DFT results

## K6CSe in P-6m2
PBEsol results
remark: doubtful
density of electronic states g(E) within roughly 0.2 eV on either side of the Fermi level: 0.441 states/eV per atom

## TaRu2Al in P4/mmm, shear strain of +1.8% between the [100] and [001] directions
PBE results
density of electronic states g(E) within roughly 0.2 eV on either side of the Fermi level: 0.240 states/eV per atom
average vF: 4.502 10⁵ m/s
strain energy: 1.633 meV atom⁻¹
τ: 1.950 GPa

## ZrRuSi in P-62m
LDA results
density of electronic states g(E) within roughly 0.2 eV on either side of the Fermi level: 0.462 states/eV per atom

## CuCdGaO3 in P3m1, at a pressure of 12 GPa
r²SCAN results
remark: doubtful: the average over energy may be far from the value at the Fermi level itself, and can even change the other way
density of electronic states g(E) within roughly 0.2 eV on either side of the Fermi level: 0.657 states/eV per atom

## Fe3Co4Pt in Cmmm, +2.4% axial strain in the [001] direction
PBEsol results
density of electronic states g(E) within roughly 0.2 eV on either side of the Fermi level: 0.660 states/eV per atom
spin polarisation in the vicinity of the Fermi level: -50.55 %
maximum local spin moment: 2.761 μ_B
strain energy: 2.691 meV atom⁻¹
tension-positive uniaxial stress: 3.398 GPa

## HfZrTiTe6 in P3m1, +1.5% biaxial strain parallel to (0001)
r²SCAN results
density of electronic states g(E) within roughly 0.2 eV on either side of the Fermi level: 0.305 states/eV per atom

## α-nickel(II) sulfide
AM05 results
density of electronic states g(E) within roughly 0.2 eV on either side of the Fermi level: 0.620 states/eV per atom
average vF: 3.552 10⁵ m/s

## TaWC2 in P4/mmm
r²SCAN results
density of electronic states g(E) within roughly 0.2 eV on either side of the Fermi level: 0.389 states/eV per atom
average vF: 8.561 10⁵ m/s

## PtPd2IrSi4 in Pm
PBEsol results
remark: doubtful: the k-mesh, or the interpolation on it, may be too coarse
density of electronic states g(E) within roughly 0.2 eV on either side of the Fermi level: 0.259 states/eV per atom

## Fe2Co3Ni3 in P4mm
PBEsol results
density of electronic states g(E) within roughly 0.2 eV on either side of the Fermi level: 0.812 states/eV per atom
spin polarisation in the vicinity of the Fermi level: -52.90 %
maximum local spin moment: 2.691 μ_B

## dhcp aluminum in P6_3/mmc
LDA results
density of electronic states g(E) within roughly 0.2 eV on either side of the Fermi level: 0.402 states/eV per atom
average vF: 13.02 10⁵ m/s

## CdSnO2 in P4/nmm, at a pressure of 6 GPa
r²SCAN results
density of electronic states g(E) within roughly 0.2 eV on either side of the Fermi level: 0.168 states/eV per atom

## GeBi2S2Te2 in R3m, at a pressure of 1 GPa
LDA results
density of electronic states g(E) within roughly 0.2 eV on either side of the Fermi level: 0.146 states/eV per atom

## Ga2NP in P-3m1, at a pressure of 1.5 GPa
rev-vdW-DF2 results
density of electronic states g(E) within roughly 0.2 eV on either side of the Fermi level: 0.253 states/eV per atom

## CuGaS2 in P4/mmm
LDA results
density of electronic states g(E) within roughly 0.2 eV on either side of the Fermi level: 0.356 states/eV per atom
average vF: 7.312 10⁵ m/s

## BiPd in P6_3/mmc
PBEsol results
density of electronic states g(E) within roughly 0.2 eV on either side of the Fermi level: 0.490 states/eV per atom
average vF: 8.263 10⁵ m/s

## RuSi (ruthenium monosilicide) in P4/nmm
PBE results
density of electronic states g(E) within roughly 0.2 eV on either side of the Fermi level: 0.498 states/eV per atom
average vF: 3.805 10⁵ m/s
energy relative to the P213 phase: 158.7 meV atom⁻¹

## MoNi2Sn in Fm-3m, (001) biaxial strain, ε∥ = +1.5%, ε⊥ = 0
PBE results
density of electronic states g(E) within roughly 0.2 eV on either side of the Fermi level: 0.991 states/eV per atom
average vF: 2.275 10⁵ m/s
spin polarisation in the vicinity of the Fermi level: 37.94 %
maximum local spin moment: 0.914 μ_B

## Cd2SeTe in R-3m
PBEsol results
density of electronic states g(E) within roughly 0.2 eV on either side of the Fermi level: 0.324 states/eV per atom
average vF: 4.608 10⁵ m/s

## TaNbN2 in C2/m, +1.5% shear strain between [001] and [010]
PBE results
density of electronic states g(E) within roughly 0.2 eV on either side of the Fermi level: 0.351 states/eV per atom
strain energy: 1.186 meV atom⁻¹
τ: 2.316 GPa

## Li2AgTl in Fm-3m
PBE results
density of electronic states g(E) within roughly 0.2 eV on either side of the Fermi level: 0.320 states/eV per atom
average vF: 10.61 10⁵ m/s
shear modulus (VRH average): 16.35 GPa
aggregate Young's modulus Y (VRH): 42.29 GPa
elastic constant C11: 42.98 GPa
elastic constant C12: 29.68 GPa

## TiNiSi4 in P4/mmm, keeping the CoNiSi4 lattice
r²SCAN results
density of electronic states g(E) within roughly 0.2 eV on either side of the Fermi level: 0.372 states/eV per atom

## B2 TiRu in Pm-3m, at 4.5 GPa
r²SCAN results
density of electronic states g(E) within roughly 0.2 eV on either side of the Fermi level: 0.237 states/eV per atom
average vF: 6.840 10⁵ m/s
polarization-averaged intraband plasma energy: 4.800 eV
direction-averaged ρλ: 16.20 10⁻¹⁶ Ω m²

## SrInVO4 in I4mm
PBEsol results
density of electronic states g(E) within roughly 0.2 eV on either side of the Fermi level: 0.266 states/eV per atom

## Li2ScTa in Pmm2, +0.75% axial strain in the [100] direction
LDA results
remark: doubtful: the average over energy may be far from the value at the Fermi level itself, and can even change the other way
density of electronic states g(E) within roughly 0.2 eV on either side of the Fermi level: 0.743 states/eV per atom

## VPtSSe3 in P3m1
PBE results
density of electronic states g(E) within roughly 0.2 eV on either side of the Fermi level: 0.463 states/eV per atom
spin polarisation in the vicinity of the Fermi level: 75.54 %
maximum local spin moment: 1.744 μ_B

## LaZrGa2Pb2 in Amm2
PBE results
density of electronic states g(E) within roughly 0.2 eV on either side of the Fermi level: 0.646 states/eV per atom

## Fe5Co4Mn in P4/mmm
LDA results
density of electronic states g(E) within roughly 0.2 eV on either side of the Fermi level: 1.118 states/eV per atom
spin polarisation in the vicinity of the Fermi level: -34.82 %
maximum local spin moment: 2.571 μ_B

## HfTaC2 in R-3m
PBE results
density of electronic states g(E) within roughly 0.2 eV on either side of the Fermi level: 0.235 states/eV per atom

## PtSe in Fm-3m
WC results
density of electronic states g(E) within roughly 0.2 eV on either side of the Fermi level: 0.515 states/eV per atom
average vF: 10.99 10⁵ m/s
shear modulus (VRH average): 32.32 GPa
aggregate Young's modulus Y (VRH): 90.49 GPa
elastic constant C11: 290.4 GPa
elastic constant C12: 80.41 GPa

## HfTaZrN3 in P3m1
r²SCAN results
density of electronic states g(E) within roughly 0.2 eV on either side of the Fermi level: 0.344 states/eV per atom

## Sr2ZrNbO6 in P4/mmm
WC results
density of electronic states g(E) within roughly 0.2 eV on either side of the Fermi level: 0.252 states/eV per atom